V_O defect in the interface region of a-La2O3 on a-SiO2 (1.2 Å into the amorphous SiO2 from interface 1, total charge 0, reaction: Si-Si + H2O → Si-OH + H-Si) was studied in HSE06 + transition-state theory with a kT/h prefactor (remark: one path at one site in one model; a route with other bond changes is lower; the reactants have a lower arrangement; not checked against measurements), where its decadic logarithm of the forward rate constant in 1/s, corrected for zero-point energy, at 125 °C equals -6.6 and its decadic logarithm of the forward rate constant in 1/s, corrected for zero-point energy, at 400 °C equals 1.6.
A surface Hf atom (bonded to 6 O; 0.8 Å below the adsorbate-free surface's top heavy atom) beside intact adsorbed H2O2 on bare monoclinic-phase HfO2 (001) substrate (surface coverage 0.95 nm⁻²) was studied in r2SCAN ΔSCF on r2SCAN+rVV10 geometries (remark: its lab check passed, but had no case like this; the surface is metastable, as it has a lower form; its calibration, in a metal, may not carry over; at best metastable, as a reacted form is lower; a bond of the surface opens; less sure for a transition metal in a compound), where its Hf 4f7/2 core ionization energy (relative to the vacuum level of the surface with no adsorbate, calibrated using one experimental peak) equals 22.03 eV.
Within HSE06, a H-on-Se substitution in MgZn3Se4 (P-43m, cubic) (alloy with ordered site occupancies) (remark: this method missed its lab check) is found to have a most positive thermodynamically stable charge state of 1 e and a lowest thermodynamically stable charge state of -1 e.
The reaction Nb-O + CH3OH → Nb-OCH3 + H-O of one molecule with one Nb-O bond in a-Nb2O5 (at a typical 2.15 Å bond making Nb–O–Nb angles of 118° and 131°, target Nb bonded to 6 O, leaving O to 3 Nb) was studied in transition-state theory on r2SCAN+rVV10 (remark: not checked against measurements; a learned potential made the glass; other bonds change too; the search is unsure in glasses with a metal; the attacked bond doesn't fully break; no tunnelling or back reaction), where its log₁₀ of the pseudo-first-order rate constant per bond in s⁻¹, in equilibrium with gas at 1 bar and 400 °C equals -10.4 and its log₁₀ of the pseudo-first-order rate constant per bond in s⁻¹, in equilibrium with gas at 1 bar and 900 °C equals -4.6.
The etch step (*N)2(*NH)Si(NH2) + HF(g) → (*N)(*NH)SiF(NH2) + *NH (HF breaking the Si-N back bond (to *N), with a neighbouring group of the surface as the proton's relay) on β-Si3N4(0001) with 6.0 NH2 and 6.0 NH per nm² (1.50 nm² cell) was studied in r2SCAN+rVV10 (remark: this method missed its lab check on barriers), where its reverse barrier equals 1.47 eV.
The ligand transfer Cl* + HCOOH → HCOO* + HCl, which hands HCOO to the added Co atom (originally bonded to 4 Cl) on CoCl2(10-14) with one added CoCl2 unit (1.49 nm² cell) was studied in r2SCAN+rVV10 (remark: this method missed its lab check on barriers; a lower path may exist; the saddle may be that of another motion), where its intrinsic barrier from the adsorbed state equals 1.14 eV, its E_TS − E_separated reactants equals -0.28 eV, its backward barrier from an intermediate equals 0.48 eV and its overall energy barrier, desorption included (largest energy rise from any state to any later state) equals 1.38 eV.
Within HSE06, H_i near the Al2SiO5/GaN(0001) interface (N-face (000-1) GaN against a-Al2SiO5, interface 2, 2.3 Å into the amorphous side, neighbours 2 O (charge +1) or 1 Al (charge -1)) (remark: one site in one model; the H stays a proton, with its electrons on the stack's own atoms; this method missed its lab check) is found to have an isotropic Si-29 hyperfine coupling constant of the atom with the largest spin density, charge state 0 of -456.5 MHz.
C on Si's site with added F near the interface of nitrided SiO2 on the polar faces of 4H-SiC (interface 1, nitrided SiO2 against the Si face ((0001)) of 4H-SiC, 5.8 Å into the 4H-SiC) was studied in r²SCAN (remark: one site in one model; the same calculation in HSE06 missed its lab check), where its thermodynamic transition level ε(+1/-1) relative to the 4H-SiC valence band maximum equals 1.46 eV.
Within LDA, h-BN-like AlN with 4.17% Nd substitution on the cation sublattice, layers constrained to be planar (zero external stress, random alloy modelled by one Al46Nd2N48 SQS) (remark: not checked against measurements) is found to have an energy referenced to the wurtzite polymorph of 210.7 meV per formula unit.
a Pca2_1 Hf0.5Zr0.5O2 (011) slab in vacuum (8 cation layers) (polarization along the c axis, alternating Hf/Zr layers, bare surfaces) was studied in r2SCAN on r2SCAN+rVV10 geometries (remark: not checked against measurements; includes the effect of the field from its faces' net charge; it may have no barrier to the lower form; only metastable), where its surface excess energy per unit area relative to the parent crystal, averaged over both sides equals 1.777 J/m2 and its relative energy with the bulk monoclinic (P21/c) phase set to zero equals 574.4 meV per cation.
An ordered monolayer of the phosphonic acid C12H24F3O3P (R-PO(OH)2 → RPO3H* + ½ H2, R = 12,12,12-trifluorododecyl) on bare (110)-oriented RuAl surface was studied in BEEF-vdW on rev-vdW-DF2 geometries (remark: this kind of calculation missed its lab check; r2SCAN+rVV10's magnetism here may be an artefact), where its most favorable packing density by energy per molecule (3.19 or 3.99) equals 3.19 molecules/nm².
A C-on-La substitution in hexagonal lanthanum(III) oxide (P-3m1, trigonal) (charge +1, at a 4-fold site of O, 4-fold site of O and a 4-fold site of O, C1 symmetry, local vibrational mode: the 2nd highest of 6) was studied in HSE06 at r2SCAN's lattice (remark: its lab check passed, but had no case like this; the structure may be metastable in r2SCAN), where its ν_harm equals 1380 cm-1.
an antiparallel bilayer of GaSe-type AlS on HfS2 sliding from AbC AccA to AbC BaaB stacking (sites labeled bottom to top, uppercase for anions and lowercase for cations, strained to the same lattice parameter) was studied in rev-vdW-DF2 (remark: not checked against measurements), where its lattice constant a equals 3.590 Å, its shift in the vacuum electrostatic potential step, Δ(V_above − V_below) equals -49.1 mV, its 2D ferroelectric polarization (half the magnitude of the out-of-plane dipole change per area on switching) equals 0.217 pC/m and its ideal interlayer shear strength for sliding from AbC AccA stacking equals 358 MPa.
The reaction Si-C + HBr → Si-Br + H-C of one molecule with one Si-C bond in hydrogenated amorphous silicon carbide (SiC:H) with 42% H (modelled as Si40C44H60) (at one 1.88 Å bond picked as typical, with the attacked Si bonded to 3 C and 1 Si, and the leaving C to 2 H and 2 Si at angles of 101°, 113° and 116° to the bond, at the transition state) was studied in r2SCAN+rVV10 (remark: the glass is a bond-switching model; other bonds change too; a higher saddle may lie on the way), where its imaginary frequency ν‡ with the rest of the glass network frozen equals 329 cm-1, its d(Si–C) between the attacked and leaving atoms equals 1.98 Å, its distance of the molecule's bromine atom from the attacked silicon atom equals 3.61 Å, its separation of the migrating hydrogen from the molecule-derived bromine equals 1.68 Å and its separation between the departing carbon and the hydrogen being transferred equals 1.37 Å.
Within ωB97X-D3(BJ), the gas-phase reaction SiH2Cl2 + PH3 → PH2SiHCl2 + H2 is found to have a ΔS‡(298 K, 1 bar) relative to separated reactants on the singlet surface of -146.0 J/(mol K) and a zero-point vibrational energy contribution to the enthalpy of activation from separated reactants along the singlet path of -2.7 kJ/mol.
the gas-phase protolysis MoCp2Cl2 + CH3OH → Mo(CH3O)CpCl2 + CpH was studied in ωB97M-V//ωB97X-D3(BJ) (remark: this method missed its lab check on activation energies; spin-contaminated), where its ΔH‡ (298 K, singlet path, vs. separated reactants) equals 127.6 kJ/mol.
Be diffusion via vacancies in V2N (divanadium nitride) (P-31m, trigonal) (occupying the V lattice site, associated with a missing V atom) was studied in PBEsol on r2SCAN geometries (remark: not checked against measurements; a structure wasn't relaxed in its final electronic state), where its binding energy of the solute–vacancy pair (positive values mean binding) equals 0.38 eV.
the reaction Si3H8* → SiH3SiHSiH3* + H* on Si-terminated tetragonal MoSi2(112) precovered with 3.6 (Cp) per nm² (surface cell area 1.65 nm²) was studied in harmonic transition-state theory on rev-vdW-DF2 (remark: this method missed its lab check on clean surfaces' barriers; the barrier may be too high, as the path starts above the reactants' lowest state; the layer rearranges into a higher form than its reference, and a lower one may exist; the search may have missed a lower arrangement of the layer), where its log10 of the forward rate coefficient in s⁻¹ at 200 °C equals -2.2, its log10 of the forward rate coefficient in s⁻¹ at 300 °C equals 0.2, its log10 of the forward rate coefficient in s⁻¹ at 400 °C equals 1.8 and its base-10 logarithm of the reaction probability per incident gas molecule at 300 °C, if not blocked by the layer equals -13.5.
Within RPBE//rev-vdW-DF2, the reaction Al(C2H5)3* → Al(C2H5)2* + C2H5* on Al-terminated γ-TiAl(110) precovered with 6.6 I per nm² (surface cell area 1.37 nm²) (remark: the surface itself rearranges; may include a further rebuilding of the surface; only an estimate, as no saddle converged; it binds differently on the clean surface) is found to have a change in transition-state energy from the clean surface, with both energies relative to the gas of 2.34 eV.
A Cd-on-Ga substitution complexed with the Ga vacancy in hexagonal gallium(III) nitride (net magnetization 2 μB (q = -2), 1 μB (q = -3)) was studied in r²SCAN (remark: the pair isn't bound at some charges; this method missed its lab check), where its charge-state transition level (2-/3-) referenced to the VBM equals 1.66 eV and its charge-state transition level (2-/3-) under the CBM equals 0.71 eV.
An O atom (bonded to 3 In; 3.15 Å from the defect) at interstitial H (charge -1; as a hydroxyl; nearest metals In at 2.8 Å, In at 2.8 Å, In at 3.0 Å, In at 3.0 Å and In at 3.2 Å) in In-Ga-O in the amorphous phase (In:Ga at. ratio 2:1) was studied in r²SCAN (remark: such values missed their lab check; a learned potential made the glass; metals trap two of the electrons, and in HSE06 such forms are almost never as stable as charge +1; includes a lasting rearrangement of the glass), where its ¹⁷O quadrupolar coupling constant C_Q equals 5.51 MHz and its electric field gradient asymmetry parameter equals 0.31.
the dissociation of adsorbed (CH3)2NNH2 to adsorbed CH3N(CH2)NH2 and H on Ru(0001) with 2.5 preadsorbed acetylacetonate ligands per nm² (1.59 nm² cell, acac: acetylacetonate) was studied in RPBE//rev-vdW-DF2 (remark: the clean surface's cell may differ in width), where its change in transition-state energy from the clean surface, with both energies relative to the gas equals 0.59 eV.
Within ωB97M-V/C-PCM//B3LYP-D4 with no outer waters and a literature proton hydration energy, the proton dissociation step [Cr(C5H7O2)(H2O)4]^2+ <=> [Cr(C5H7O2)(OH)(H2O)3]^+ + H^+ in water (ligand, in any protonation state: acetylacetonate) (remark: the same calculation in ωB97M-V/SMD missed its lab check) is found to have a negative base-10 logarithm of the acid dissociation constant at 25 °C of -4.4.
Within RPBE ΔSCF on r2SCAN+rVV10 geometries, a Si atom (in Cl5Si2; bonded to 2 Cl and Si, and to Al of the surface) of reacted Si2Cl6 (split into Cl5Si2 (on Al) and Cl (on Al)) on clean Al(111) surface (surface coverage 0.91 nm⁻²) (remark: its lab check passed, but had no case like this; other products may be lower) is found to have a BE(Si 2p3/2) relative to the Fermi edge with single-line experimental calibration of 101.01 eV.
Within PBEsol on HSE06 geometries, an Al-on-B substitution complexed with a N-on-B antisite in h-boron nitride (P63/mmc, hexagonal) (charge state +1, total spin S = 1/2, near-C1 symmetry, experimental lattice constants) is found to have a combined contribution of all aluminum atoms to the net spin magnetisation of 0.02 electrons, a combined contribution of all boron atoms to the net spin magnetisation of 0.13 electrons and a combined contribution of all nitrogen atoms to the net spin magnetisation of 0.85 electrons.
Within LC-ωPBE-D3(BJ)/SMD//B3LYP-D4, the aqueous Si(OH)F2-OSiH3 + OH⁻ reaction (Si–O cleavage, SiO2 cluster model) (1 additional explicit water molecule(s), etchant 1 mol/L, associative pathway) (remark: this method missed its lab check; with so few waters the barrier may be far off) is found to have an effective activation Gibbs energy at 25 °C (maximum rise above the lowest preceding minimum, reactants included) of 68.5 kJ/mol and a log10 of the reaction rate per bond in 1/s from the Eyring equation at 25 °C with 1 M etchant of 0.8.
Within ωB97X-D3(BJ), the gas-phase ligand-exchange TS for TiHI3 + SiH4 → TiH2I2 + SiH3I (on the singlet potential energy surface) is found to have a magnitude of the imaginary vibrational frequency of 232 cm-1, an additional inter-reactant Ti–Si bond distance of 2.57 Å, a Mayer bond order of the additional Ti–Si bond between the two reactants of 0.49, an additional inter-reactant Ti–H bond distance of 2.01 Å, a Mayer bond order of the additional Ti–H bond between the two reactants of 0.23 and a net Hirshfeld charge on the first reactant moiety of -0.08 e.
zb-ZnS:Cd with Cd on 16.7% of cation sites (zero external stress, random alloy modelled by one Zn40Cd8S48 SQS) was studied in LDA (remark: not checked against measurements), where its cell length a equals 5.371 Å.
Within r2SCAN+rVV10 on rescaled r2SCAN geometries, F at a vacancy trap on the N sublattice of VN (vanadium mononitride) (P-6m2, hexagonal) (remark: not checked against measurements) is found to have a common logarithm of the vacancy content per matrix atom that puts half of the F in F–vacancy complexes at 100 °C of -78.2, a common logarithm of the vacancy content per matrix atom that puts half of the F in F–vacancy complexes at 400 °C of -43.7 and a common logarithm of the vacancy content per matrix atom that puts half of the F in F–vacancy complexes at 800 °C of -27.8.
Within LC-ωPBE-D3(BJ)/SMD//B3LYP-D4, the Zn(OH)(H2O)2-OSn(OH)3 cluster (model of an In-, Ga-, Zn- or Sn-based oxide such as IGZO or ITO) undergoing Zn-O bond cleavage by oxalic acid in aqueous solution (1 M etchant, 3 more waters treated explicitly, bond from the metal to the incoming group forms first) (remark: this method missed its lab check; includes the metal's uptake of water; the metal may hold too few waters; forms with a further bridge, which can be much lower, were left out) is found to have a G_rel of the product complex (25 °C, reference: infinitely separated reactants) of -152.5 kJ/mol.
A Si-on-C antisite in 3C-silicon carbide (F-43m, cubic) (net magnetization 1 μB (q = +1), 0 μB (q = 0)) was studied in HSE06 (remark: such energies were too low in their lab check), where its vertical transition energy for radiative electron capture, initial charge state +1 equals 1.51 eV, its vertical absorption energy for exciting an electron from the defect at charge 0 to the conduction band equals 2.19 eV and its vertical optical ionization energy, hole to the valence band, initial charge state +1 equals 0.72 eV.
A Zn atom (bonded to 4 O; 3.12 Å from the defect) at interstitial H (charge +1; as a hydroxyl; nearest metals Zn at 2.3 Å, Zn at 2.5 Å, Ga at 2.6 Å, Zn at 2.8 Å and Ga at 2.9 Å) in Ga-Zn-O in the amorphous phase (Ga:Zn at. ratio 1:2) was studied in r²SCAN (remark: such values missed their lab check; a learned potential made the glass; includes a lasting rearrangement of the glass), where its QCC C_Q for Zn-67 equals 25.6 MHz and its electric field gradient asymmetry parameter equals 0.57.